Calculated properties

GeSi2As3 (Cmc21); r²SCAN+rVV10; modulus of rigidity (G) 27 GPa; Young modulus 65 GPa
Al3Se4 (R-3m); r²SCAN+rVV10; modulus of rigidity (G) 23 GPa; Young modulus 59 GPa
CaGe (Cmcm); DFT-r2SCAN; modulus of rigidity (G) 38 GPa; Young modulus 91 GPa
Ca3Sc4O8 (Cmcm); DFT-r2SCAN; modulus of rigidity (G) 81 GPa; Young modulus 206 GPa